[r²SCAN molecular dynamics] bare amorphous InGaZnO4, recoil ejection of O from the surface, kick along the outward normal to the O atom, which has 1 O-In and 1 O-Ga bonds to the surface and is outermost, 1.16 nm² cell at 0 K, one trajectory after a recoil of 6.035 eV (remark: a learned potential made the glass): normal component of the O kinetic energy after 6.61 fs = 4.39 eV, normal component of the O kinetic energy after 15.31 fs = 1.80 eV, normal component of the O kinetic energy after 27.83 fs = 1.06 eV, normal component of the O kinetic energy after 44.16 fs = 0.61 eV, normal component of the O kinetic energy after 62.16 fs = 0.43 eV
[r²SCAN molecular dynamics] rearranged form of bare β-Ga2O3(010), recoil ejection of O from the surface, kick along the outward normal to the O atom, which has 2 O-Ga bonds to the surface and is outermost, 1.37 nm² cell at 0 K, one trajectory after a recoil of 8.276 eV: normal component of the O kinetic energy after 73.04 fs = 0.43 eV
[r²SCAN molecular dynamics] MgO(100) surface without adsorbates, recoil ejection of O from the surface, PKA: outermost O with 5 O–Mg bonds to the surface, E_PKA = 11.16 eV, direction: outward normal, cell: 1.41 nm², temperature: 0 K, one trajectory: normal component of the O kinetic energy after 4.7 fs = 10.38 eV, normal component of the O kinetic energy after 9.7 fs = 8.54 eV, normal component of the O kinetic energy after 14.36 fs = 6.59 eV, normal component of the O kinetic energy after 20.94 fs = 4.40 eV, normal component of the O kinetic energy after 29.06 fs = 2.86 eV, normal component of the O kinetic energy after 37.31 fs = 1.97 eV
[r²SCAN molecular dynamics] fluorinated α-Al2O3(0001), with 15.3 bridging F per nm², recoil ejection of O from the surface, O sitting 2.07 Å below the top atom, 4-fold coordinated to substrate Al, one run after a 23.24 eV kick straight out along the normal, lateral cell area 1.37 nm², 0 K: normal component of the O kinetic energy after 58.33 fs = 0.86 eV, normal component of the O kinetic energy after 73.47 fs = 0.82 eV, normal component of the O kinetic energy after 91.91 fs = 0.78 eV, normal component of the O kinetic energy after 106.66 fs = 0.75 eV
[r²SCAN molecular dynamics] (110)-oriented tungsten with 3.5 × 10¹⁴ oxygen atoms/cm² added to its bare surface, recoil ejection of O from the surface, PKA: outermost O with 3 O–W bonds to the surface, E_PKA = 7.79 eV, direction: outward normal, cell: 0.85 nm², temperature: 0 K, one trajectory: normal component of the O kinetic energy after 5.76 fs = 6.14 eV, normal component of the O kinetic energy after 12.8 fs = 3.35 eV, normal component of the O kinetic energy after 22.95 fs = 1.53 eV, normal component of the O kinetic energy after 34.67 fs = 0.90 eV, normal component of the O kinetic energy after 52.25 fs = 0.56 eV, normal component of the O kinetic energy after 73.25 fs = 0.40 eV
[r²SCAN molecular dynamics] amorphous SiO2 with 4.1 Si-CH3 per nm², recoil ejection of O from the surface, O sitting 1.86 Å below the top atom, 2-fold coordinated to substrate Si, one run after a 10.5 eV kick straight out along the normal, lateral cell area 1.45 nm², 0 K (remark: a learned potential made the glass): normal component of the O kinetic energy after 86.98 fs = 0.49 eV, normal component of the O kinetic energy after 107.98 fs = 0.48 eV, normal component of the O kinetic energy after 127.48 fs = 0.48 eV
[r²SCAN molecular dynamics] bare anatase TiO2(101), recoil ejection of O from the surface, O sitting 0.64 Å below the top atom, 3-fold coordinated to substrate Ti, one run after a 10.32 eV kick straight out along the normal, lateral cell area 1.16 nm², 0 K: normal component of the O kinetic energy after 4.89 fs = 9.41 eV, normal component of the O kinetic energy after 10.25 fs = 6.90 eV, normal component of the O kinetic energy after 15.62 fs = 4.40 eV, normal component of the O kinetic energy after 23.82 fs = 2.83 eV, normal component of the O kinetic energy after 33.96 fs = 1.81 eV, normal component of the O kinetic energy after 44.33 fs = 1.27 eV